Computed values

Compound  Symmetry  Functional  Mass per unit volume [g cm⁻³]  Average nearest-neighbour interatomic distance [Å]  a [Å]  c-axis lattice parameter [Å]  Mean distance d_avg of the 4 nearest atoms from the Zr site [Å]
ZrSi3O8  R3m  DFT-PBEsol  2.104  1.642  5.443  27.99  1.919